Calculated properties

| Compound | Symmetry | Theory | Remark | Formation energy [eV/atom] |
|---|---|---|---|---|
| RbK2TaO8 | I-4 | LDA | doubtful: it includes the strain energy of another functional's geometry | -1.72 |